Calculated properties

[vdW-DF-cx] Al3InNP3 (Cm) (remark: doubtful: it includes the strain energy of another functional's geometry): ΔE_mix vs. Cm In4NP3 and Cm Al4NP3 = -27.03 meV atom⁻¹